r2SCAN+rVV10 gives RbKHg2Br6 [R3] an average Bader volume per Rb atom of 29.8 Å3, an average Bader volume per K atom of 24.1 Å3, an average Bader volume per Hg atom of 20.9 Å3 and an average Bader volume per Br atom of 38.1 Å3.
DFT-r2SCAN predicts that CsCl-type LiTl has an average Bader volume per Li atom of 3.9 Å3 and an average Bader volume per Tl atom of 37.0 Å3.
r2SCAN+rVV10 predicts that C14H20N2NiO8S2 [P-1] has an average Bader volume per N atom of 12.0 Å3, an average Bader volume per H atom of 4.3 Å3, an average Bader volume per Ni atom of 8.9 Å3, an average Bader volume per C atom of 9.0 Å3, an average Bader volume per O atom of 16.3 Å3 and an average Bader volume per S atom of 24.4 Å3.
DFT-r2SCAN predicts that NiPt [P1] has an average Bader volume per Ni atom of 10.4 Å3 and an average Bader volume per Pt atom of 16.1 Å3.
r2SCAN+U gives Sr4CoFeO8 [Cmmm] an average Bader volume per Sr atom of 16.1 Å3, an average Bader volume per Co atom of 7.1 Å3, an average Bader volume per Fe atom of 6.3 Å3 and an average Bader volume per O atom of 13.3 Å3.
r2SCAN+U predicts that K2CuCoCl6 [P-1] has an average Bader volume per K atom of 21.0 Å3, an average Bader volume per Cu atom of 11.3 Å3, an average Bader volume per Co atom of 10.6 Å3 and an average Bader volume per Cl atom of 28.2 Å3.
DFT-r2SCAN predicts that Sr5V2N6 [C2/c] has an average Bader volume per Sr atom of 18.8 Å3, an average Bader volume per V atom of 8.8 Å3 and an average Bader volume per N atom of 19.0 Å3.
DFT-r2SCAN gives V5Al3 [I4/mmm] an average Bader volume per V atom of 13.6 Å3 and an average Bader volume per Al atom of 14.9 Å3.
r2SCAN+rVV10 predicts that Ba7AsS5 [Cmcm] has an average Bader volume per Ba atom of 30.1 Å3, an average Bader volume per As atom of 50.1 Å3 and an average Bader volume per S atom of 37.1 Å3.
r2SCAN+rVV10 predicts that Y2ScTe3 [Immm] has an average Bader volume per Y atom of 17.1 Å3, an average Bader volume per Sc atom of 13.1 Å3 and an average Bader volume per Te atom of 39.7 Å3.
DFT-r2SCAN predicts that Sc2NiPtC [P4/mmm] has an average Bader volume per Sc atom of 10.1 Å3, an average Bader volume per Ni atom of 13.7 Å3, an average Bader volume per Pt atom of 28.2 Å3 and an average Bader volume per C atom of 12.2 Å3.
DFT-r2SCAN gives HfTi5 [Immm] an average Bader volume per Hf atom of 23.2 Å3 and an average Bader volume per Ti atom of 17.1 Å3.
DFT-r2SCAN predicts that CaMnOSe [Cmc21] has an average Bader volume per Ca atom of 13.3 Å3, an average Bader volume per Mn atom of 13.6 Å3, an average Bader volume per O atom of 16.1 Å3 and an average Bader volume per Se atom of 35.0 Å3.
DFT-r2SCAN predicts that Sc2Mn3Ni [C2/m] has an average Bader volume per Sc atom of 11.9 Å3, an average Bader volume per Mn atom of 17.6 Å3 and an average Bader volume per Ni atom of 19.2 Å3.
DFT-r2SCAN gives Zr4BiSbAs2 [P-6m2] an average Bader volume per Zr atom of 15.5 Å3, an average Bader volume per Bi atom of 34.2 Å3, an average Bader volume per Sb atom of 32.8 Å3 and an average Bader volume per As atom of 26.6 Å3.
DFT-r2SCAN gives Ba2ScO3F [I4mm] an average Bader volume per Ba atom of 24.1 Å3, an average Bader volume per Sc atom of 8.3 Å3, an average Bader volume per O atom of 14.9 Å3 and an average Bader volume per F atom of 15.2 Å3.